Calculated properties

[r²SCAN+D4] tetragonal AgIn (space group P4/mmm), +2.4% (001) biaxial strain (remark: doubtful): energy difference ΔE with respect to the unstrained lattice = 7.783 meV per atom
[MACE-MPA-0 (machine-learned potential)] tetragonal Sr2ZrRuO6 (space group I4/m), (001) plane strained biaxially by +3.6%, remaining dimensions unchanged: energy difference ΔE with respect to the unstrained lattice = 34.22 meV per atom, average in-plane normal stress (+ tensile, − compressive) = 10.51 GPa
[DFT (r2SCAN)] monoclinic YSc2N3 (space group C2/m), (001) plane strained biaxially by +1.5%, remaining dimensions unchanged: energy difference ΔE with respect to the unstrained lattice = 8.289 meV per atom, average in-plane normal stress (+ tensile, − compressive) = 6.867 GPa
[MACE-MPA-0 (machine-learned potential)] Ba3SrTe4 (space group Pm-3m), -1% uniaxial strain along [110]: energy difference ΔE with respect to the unstrained lattice = 0.541 meV per atom, uniaxial stress (tension positive) = -0.403 GPa
[PET-OMat-S (machine-learned potential)] rhombohedral HfZr4N5 (space group R-3m), -1% (0001) biaxial strain: energy difference ΔE with respect to the unstrained lattice = 2.969 meV per atom, average in-plane normal stress (+ tensile, − compressive) = -4.004 GPa
[SevenNet-0 (machine-learned potential)] BaSrRu2O6 (space group Amm2), +3% shear strain between [001] and [010]: energy difference ΔE with respect to the unstrained lattice = 1.801 meV per atom, shear stress = 1.464 GPa
[AM05] trigonal Hg2STe (space group P3m1), (0001) plane strained biaxially by +2%, remaining dimensions unchanged: energy difference ΔE with respect to the unstrained lattice = 7.674 meV per atom, average in-plane normal stress (+ tensile, − compressive) = 1.854 GPa
[rigid-ion Morse (force field)] rhombohedral Mg2TiGeO6 (space group R3), -0.8% (0001) biaxial strain: energy difference ΔE with respect to the unstrained lattice = 1.802 meV per atom, average in-plane normal stress (+ tensile, − compressive) = -3.556 GPa
[GFN1-xTB (tight binding)] monoclinic In3Ga5N8 (space group Pm), (001) plane strained biaxially by +1.5%, remaining dimensions unchanged: energy difference ΔE with respect to the unstrained lattice = 4.279 meV per atom, average in-plane normal stress (+ tensile, − compressive) = 3.052 GPa
[DFT (PBEsol)] trigonal PbSbAsO6 (space group P312), +1.2% (0001) biaxial strain: energy difference ΔE with respect to the unstrained lattice = 3.463 meV per atom, average in-plane normal stress (+ tensile, − compressive) = 3.420 GPa
[PET-OMAD-S (machine-learned potential)] Ba2BiTaO6 (space group Pmm2), +4.5% biaxial strain in the (100) plane, other dimensions held: energy difference ΔE with respect to the unstrained lattice = 25.53 meV per atom, average in-plane normal stress (+ tensile, − compressive) = 4.730 GPa
[MACE-MPA-0 (machine-learned potential)] trigonal Cu2ZnSnO4 (space group P-3m1), -0.8% (0001) biaxial strain: energy difference ΔE with respect to the unstrained lattice = 0.878 meV per atom, average in-plane normal stress (+ tensile, − compressive) = -1.282 GPa
[DFT (PBEsol)] Hf2TiSnS8, two-dimensional structure, +0.8% in-plane biaxial strain: energy difference ΔE with respect to the unstrained lattice = 1.173 meV per atom, avg. in-plane σ_2D (tension > 0) = 0.725 N/m
[MACE-MPA-0 (machine-learned potential)] ScNbO4 (space group Cmmm), +1.5% uniaxial strain along [100], other dimensions held: energy difference ΔE with respect to the unstrained lattice = 3.668 meV per atom, uniaxial stress (tension positive) = 6.296 GPa
[PET-OMat-S+D3(BJ) (machine-learned potential)] monoclinic Y2Cl3 (space group C2/m), +3.6% (001) biaxial strain: energy difference ΔE with respect to the unstrained lattice = 10.55 meV per atom, average in-plane normal stress (+ tensile, − compressive) = 1.718 GPa
[PET-OMat-S (machine-learned potential)] tetragonal TiNbCo4Al2 (space group P-4m2), +0.5% (001) biaxial strain: energy difference ΔE with respect to the unstrained lattice = 0.591 meV per atom, average in-plane normal stress (+ tensile, − compressive) = 1.465 GPa